Calculated properties

Task: estimate the r2SCAN result for LaSc(BO3)2 in R-3.
Answer: bulk modulus 144 GPa

Task: estimate the r2SCAN result for K$_2$La$_2$Zr$_3$O$_{10}$ in P2$_1$/c.
Answer: bulk modulus 104 GPa

Task: estimate the r2SCAN result for WCo$_6$Al in Fm$\bar{3}$m.
Answer: bulk modulus 199 GPa

Task: estimate the r2SCAN result for GdH9C6O9 in P21.
Answer: bulk modulus 20 GPa

Task: estimate the r2SCAN result for TaW$_4$C$_5$ in P6$_3$/mmc.
Answer: bulk modulus 387 GPa

Q: What does r2SCAN give for Ti$_2$CS$_2$ in P$\bar{3}$m1?
A: The bulk modulus is 47 GPa.

Task: estimate the r2SCAN result for wurtzite MgTe in P6$_3$mc.
Answer: bulk modulus 37 GPa

Task: estimate the r2SCAN result for Ca$_3$P$_2$ in R$\bar{3}$c.
Answer: bulk modulus 45 GPa

Q: What does r2SCAN give for Zr$_2$Fe$_2$GeSi in Pmma?
A: The bulk modulus is 144 GPa.

Task: estimate the r2SCAN result for Au$_2$Ti$_2$Ta$_2$N$_3$ in R$\bar{3}$m.
Answer: bulk modulus 224 GPa

Q: What does r2SCAN give for B2 LuRh?
A: The bulk modulus is 135 GPa.

Q: What does r2SCAN give for Fe2Co3Al in P-3m1?
A: The bulk modulus is 207 GPa.